Simulation summary

Task: estimate the r2SCAN meta-GGA result for Ce2NpO6 (P-3m1).
Answer: shortest Np–O distance 2.34 angstrom and shortest Ce–O distance 2.35 angstrom

Q: What does r²SCAN+rVV10 give for Cs₂La₁₀Co₂I₁₇ (#12)?
A: The EFG V_zz (Cs) is -1.88 ×10²¹ V/m², the EFG asymmetry parameter η at the Cs site is 0.11, the size of the Cs NMR quadrupolar coupling C_Q is 0.156 MHz, the frequency of the uppermost Cs NQR line is 0.033 MHz, the EFG V_zz (Co) is 19.4 ×10²¹ V/m² and the EFG asymmetry parameter η at the Co site is 0.17.

Task: estimate the r2SCAN meta-GGA result for Ru2MnSn (Fm-3m) (remark: metallic, and in good metals electrons carry most of the heat).
Answer: κ_e at 300 K (Wiedemann–Franz, PBEsol) 17 W/mK, K/μ 1.88, longitudinal wave speed c_L 5.78 km/s, shear sound velocity 3.23 km/s, v_m 3.59 km/s, T_Debye 434 K and κ_ph,min 1.1 W/mK

Q: What does r²SCAN+rVV10 give for IrO(Se₂O₅)(SeO₃) (#9)?
A: The energy separation between the spin-up and spin-down valence band maxima is 0.03 eV and the spin splitting between the conduction band edges is 0.51 eV.

Q: What does r²SCAN+rVV10 give for Bi₂CdSe₄ (#12)?
A: The average QTAIM atomic volume of Bi is 24.5 Å³, the average QTAIM atomic volume of Cd is 18.0 Å³ and the average QTAIM atomic volume of Se is 31.3 Å³.

Task: estimate the r²SCAN+rVV10 result for C₁₄H₁₀N₈S₂ (#2).
Answer: mean atomic volume 10.7 Å³/atom

Q: What does r2SCAN meta-GGA give for FrBa₂Zn₂F₉ (#160)?
A: The formation energy from the elements is -3.31 eV/atom.

Q: What does r2SCAN meta-GGA give for Ni2CuZn (P4/mmm)?
A: The average QTAIM atomic volume of Ni is 11.5 Å³, the average QTAIM atomic volume of Cu is 11.0 Å³ and the average QTAIM atomic volume of Zn is 10.8 Å³.